{"formula": "one Mo atom adsorbed on Co(0001) containing 25 at.% Mo in the topmost layer", "xc": "RPBE", "remark": "the added element's arrangement is assumed", "shortest distance to an Co atom at the most stable adsorption site [Å]": 2.22, "height above the topmost atom of the clean surface at the most stable adsorption site [Å]": 1.63, "Bader charge in the ground-state adsorption site [e]": 0.34, "adatom spin moment magnitude (Hirshfeld) at the preferred adsorption site [μB]": 0.51}